First-principles data

formula; case; method; remark; log10 of the per-bond transition state theory rate in s⁻¹ at 80 °C with 1 M preformed etchant complex
Si(SiH3)2(OH)-H cluster (silicon model) with its Si-H bond oxidized by H2O2 and HF in aqueous solution; nonconcerted oxidation, 3 additional explicit H₂O, 1 M preformed etchant complex; r2SCAN-D4/SMD//B3LYP-D4; "this method missed its lab check; the change with temperature is unreliable"; 2.0